First-principles data

* Hf2CoNiIr2Al2 in P-4m2: r²SCAN C11 317 GPa, C12 112 GPa, C13 168 GPa, C33 262 GPa, C44 99.9 GPa, C66 44.4 GPa
* CaCrP2O7 in P-1: r2SCAN+U shifted to the HSE06 gap n(0) 1.65, ion-clamped dielectric constant 2.73, index of refraction at 589 nm 1.67, static electronic birefringence 0.030, birefringence at a wavelength of 589 nm 0.031, Abbe number 67
* Bi2MnGeS6 in R3: r²SCAN magnetization M 0.00 Bohr magnetons per atom
* Li4MnWO6 in C2: r2SCAN+U Mn spin moment magnitude (with SOC) 4.16 μ_B, total ms (with SOC) 5.00 μB per formula unit
* RaZr(PO4)2 in C2/m: r²SCAN energy above the convex hull 0.0 meV/atom, cohesive energy 6.12 eV atom⁻¹, D_calc 4.50 g cm⁻³, ΔEf with SOC -3.066 eV atom⁻¹
* CsIrS2 in R-3m: HSE06 calculated bandgap 2.25 eV
* CsCuSnF6 in P312: r²SCAN Sn–F nearest-neighbor distance 1.98 Å, Cu–F nearest-neighbor distance 2.24 Å, Cs–F nearest-neighbor distance 3.00 Å
* Ti4Cu2O in Fd-3m: r²SCAN inverse volume compressibility 161 GPa
* thallium monotelluride in I4/mcm: r2SCAN+rVV10 unscreened Drude plasma energy 2.43 eV, minimum Drude plasma frequency over polarization directions 1.27 eV, ħω of the lowest plasmon 12.12 eV, fraction of incident sunlight absorbed by an opaque specimen 49 %, T_vis of a 10 nm film 23 %, hyperbolic spectral bandwidth Δ(ħω) 0.37 eV
* NbBS in P-3m1: r2SCAN+rVV10 optical reflectivity R at 450 nm 41 %, optical reflectivity R at 550 nm 43 %, optical reflectivity R at 633 nm 40 %, optical reflectivity R at 650 nm 39 %
* Ca2PdIn3 in Pmm2: r²SCAN average Bader volume per Ca atom 14.8 Å^3, average Bader volume per Pd atom 28.4 Å^3, average Bader volume per In atom 31.0 Å^3
* C16H12BF4FeNO2 in P-1: r2SCAN+rVV10 principal EFG component Vzz at the N site -3.82 ×10²¹ V/m², electric field gradient asymmetry η at the nitrogen nucleus 0.07, magnitude of e²qQ/h at the N site 1.89 MHz, N NQR frequency ν_NQR (highest line) 1.45 MHz, principal EFG component Vzz at the Fe site 8.00 ×10²¹ V/m², electric field gradient asymmetry η at the iron nucleus 0.61
* ZrAuInGa in Pmmm: r²SCAN magnitude of e²qQ/h at the In site 234 MHz, In NQR frequency ν_NQR (highest line) 38.7 MHz, principal EFG component Vzz at the Ga site 10.9 ×10²¹ V/m², electric field gradient asymmetry η at the gallium nucleus 0.02, magnitude of e²qQ/h at the Ga site 44.9 MHz, Ga NQR frequency ν_NQR (highest line) 22.4 MHz
* α1-Cr2P2O7 in C2/c: r2SCAN+U average Bader volume per Cr atom 11.8 Å^3, average Bader volume per P atom 2.8 Å^3, average Bader volume per O atom 14.6 Å^3
* UZr2F11 in Ibam: r2SCAN+U magnetization M 0.00 Bohr magnetons per atom
* HfTi3Ru4 in Pmmm: r²SCAN imaginary part of the interband dielectric function at 0.5 eV 14, imaginary part of the interband dielectric function at 0.75 eV 19, imaginary part of the interband dielectric function at 1 eV 18, imaginary part of the interband dielectric function at 1.25 eV 18, imaginary part of the interband dielectric function at 1.5 eV 19, imaginary part of the interband dielectric function at 2 eV 36